Simulation summary

Calculations on a neutral missing Mo atom (site 4 of 4) in ordered MoS0.25Se1.25Te0.5 (space group P3m1) (36-atom supercell) with rev-vdW-DF2 (remark: doubtful) yield a net magnetic moment of the simulation cell (spin only) of 0.244 Bohr magnetons and a largest local magnetic moment (spin contribution) of 0.044 Bohr magnetons.
With DFT-r2SCAN, we obtain for Au substituting for Pd in CsPdCl3 (space group Ibam) (substituted fraction x = 1/8) a net magnetic moment of the simulation cell (spin only) of 1 Bohr magnetons and a largest local magnetic moment (spin contribution) of 0.443 Bohr magnetons.
With DFT-r2SCAN, we obtain for Br substituting for O (site 3 of 4) in monocalcium aluminate (CaAl2O4) (space group P21/m) (substituted fraction x = 1/16) a net magnetic moment of the simulation cell (spin only) of 1 Bohr magnetons and a largest local magnetic moment (spin contribution) of 0.122 Bohr magnetons.
Calculations on S substituting for Br (site 1 of 3) in sodium tetrabromogallate (NaGaBr4) (space group Pnma) (substituted fraction x = 1/16) with DFT-PBEsol yield a net magnetic moment of the simulation cell (spin only) of 1 Bohr magnetons and a largest local magnetic moment (spin contribution) of 0.562 Bohr magnetons.
Calculations on Br substituting for C in aluminum tetraoxycarbide (Al4CO4) (space group Cmc21) (substituted fraction x = 1/6) with PBEsol+D3(BJ) yield a net magnetic moment of the simulation cell (spin only) of 1 Bohr magnetons and a largest local magnetic moment (spin contribution) of 0.430 Bohr magnetons.
Calculations on a neutral missing Y atom (site 3 of 4) in ordered Y3Sc0.5Ga0.5N4 (space group P2/m) (32-atom supercell) with DFT-PBEsol (remark: doubtful) yield a net magnetic moment of the simulation cell (spin only) of 0.259 Bohr magnetons and a largest local magnetic moment (spin contribution) of 0.061 Bohr magnetons.
With DFT-r2SCAN, we obtain for Al substituting for Zn in Y2NiZnO6 (space group R-3) (substituted fraction x = 1/4) a net magnetic moment of the simulation cell (spin only) of 1 Bohr magnetons and a largest local magnetic moment (spin contribution) of 0.374 Bohr magnetons.
With DFT (LDA), we obtain for a neutral missing Ge atom in TiRuFeGe (space group F-43m) (32-atom supercell) (remark: doubtful: the moment doesn't fit the electron count, so bands are partly filled on this k-mesh) a net magnetic moment of the simulation cell (spin only) of 2.755 Bohr magnetons and a largest local magnetic moment (spin contribution) of 0.635 Bohr magnetons.